crystal	symmetry	case	method	remark	result
gas-phase reaction SiH3(NsBu2) → SiH(NsBu2) + H2	-	-	ωB97M(2)//PBE0-D3(BJ)	the same calculation in ωB97M-V missed its lab check	one-step activation enthalpy at 298 K 255.0 kJ/mol
reaction 1/2 Ir(s) + N2O(g) → 1/2 IrO2(s) + N2(g)	-	-	rev-vdW-DF2	not checked against measurements	electronic contribution to the reaction energy -1.68 eV; ΔG_rxn (200 °C, each gas at 1 bar) -1.61 eV; ΔG_rxn (300 °C, each gas at 1 bar) -1.59 eV; ΔG_rxn (400 °C, each gas at 1 bar) -1.57 eV
reaction SiN(CH3)2* → N(CH3)2* + Si* on Si-terminated MnP-type RhSi(011) (axes b < a < c)	-	-	r2SCAN+rVV10//rev-vdW-DF2	not checked against measurements	reaction energy at infinite separation of the adsorbed species -0.11 eV
gas-phase reaction HfCpCl3 + SiF(OH)(OSiH3)2 → Hf(OSiF(OSiH3)2)CpCl2 + HCl	-	second reactant: a molecular model of a silanol beside a fluoride; surface modeled: silica	transition-state theory with Eckart tunneling on r2SCAN-D4//ωB97X-D3(BJ)	not checked against measurements; overstated, as the saddle lies below the reactants	log10 rate constant (cm3 molecule-1 s-1, 100 °C, high-P limit) -17.4; log10 rate constant (cm3 molecule-1 s-1, 200 °C, high-P limit) -17.5; log10 rate constant (cm3 molecule-1 s-1, 300 °C, high-P limit) -17.5; log10 rate constant (cm3 molecule-1 s-1, 400 °C, high-P limit) -17.5
reaction SiN(CH3)2* + H* → HN(CH3)2* + Si* on Si-terminated C54-TiSi2(111)	-	-	optB88-vdW//rev-vdW-DF2	the same calculation in rev-vdW-DF2 missed its lab check; the saddle is only one stage's, and another may be higher; DFT didn't follow the whole path	activation energy relative to the separately adsorbed reactants 1.02 eV
CdSe	P63mc	inclusion of four cubically stacked layers on (0001), both faces together, repeated every 57 Å	DFT-r2SCAN	not checked against measurements	calculated bandgap narrowing 0.034 eV; VBM shift relative to the perfect crystal 0.010 eV; E_CBM − E_CBM(perfect crystal) -0.023 eV
one Fe atom on suspended single-layer 1H-WS2 with two vertically aligned S vacancies, one per face	-	-	r2SCAN+rVV10	this method missed its lab check	Eb at the lowest-energy site, relative to the free atom (positive = bound) 3.43 eV; ETS − E_free atom for penetration through the sheet -0.28 eV; energy at the most stable site relative to bulk Fe 1.46 eV; formation energy of the pass-through transition state, referenced to bulk Fe 4.60 eV; ΔE at the most stable site, relative to an adatom on the defect-free sheet -1.78 eV; energy relative to an adatom on the pristine sheet at the transition state for passing through 1.37 eV
the reaction Ru(chd)* → Ru(cyclo[CH2CHCHCHCHCH])* + H* on Ru(10-11)	-	chd: 1,3-cyclohexadiene	harmonic transition-state theory on r2SCAN+rVV10//rev-vdW-DF2	the same calculation in rev-vdW-DF2 missed its lab check on barriers; the barrier may be too low, as DFT didn't follow the whole path	lg(k_fwd/s⁻¹) at 200 °C 7.3; lg(k_fwd/s⁻¹) at 300 °C 8.4; lg(k_fwd/s⁻¹) at 400 °C 9.2; log10(k_rev/s⁻¹) at 300 °C, per site at unit coverages 0.6
MgO	Fm-3m	Re on Mg's site	DFT-HSE06	spin-orbit coupling matters here, and is left out; less sure for a partly filled d or f shell; the host's gap may be too narrow	acceptor ionization energy (0/1-) 5.52 eV; (0/1-) defect level below the bottom of the conduction band 1.02 eV
HfO2/SiO2 bilayer on (001) silicon	-	O atom (bonded to 1 Si at 1.61 Å and 1 Hf at 2.01 Å with an angle of 141°; 0.1 Å into the amorphous SiO2 from the SiO2/HfO2 interface nearest the channel's lower face) in a stack	PBEsol ΔSCF on HSE06 geometries	atoms' shifts narrowly missed their lab check; one small model of the interface	ΔEB(O 1s) relative to the average inside the amorphous SiO2 on the upper channel face -1.32 eV; initial-state part of ΔEB(O 1s) w.r.t. the mean EB of interior sites in the amorphous SiO2 atop the channel -0.69 eV; screening contribution to the O 1s binding-energy shift, referenced to the average inside the amorphous SiO2 on top of the channel -0.63 eV
surface decomposition of WO2F* to WO2* + F* on the Si termination of tetragonal-phase WSi2(112)	-	-	optB88-vdW//rev-vdW-DF2	this method puts whole depositions too far uphill; the surface itself rearranges	reaction energy at infinite separation of the adsorbed species -0.50 eV
indium gallium zinc oxide (InGaZnO4)	P2/m, #10	N_O-V_O, Ga and Zn ordered in rows, charge 0, spin 1/2, on the O site with 2 Ga and 2 Zn at a mean 1.99 Å and the O site with 2 Ga and 2 Zn at a mean 2.03 Å, about C1 symmetry, nucleus: In with 6 O at 2.16 to 2.24 Å, 4.85 Å from the atom with the most spin	DD-PBE0 on HSE06 geometries	this charge is never the stable one; the isotropic part lacks core polarization	isotropic part of the ¹¹⁵In hyperfine interaction 40.6 MHz; axial component of the ¹¹⁵In hyperfine tensor, (A∥ − a_iso)/2 0.51 MHz